[r²SCAN+U] NaFeO2 in P4_12_12: mass density = 3.31 g/cc, energy relative to the most stable decomposition products = 10 meV atom⁻¹; vs lab value: NaFeO2 (phase not stated): density 4.05 g/cm³
[HSE06] KLuHgTe3 in Cmcm: calculated band gap Eg = 1.60 eV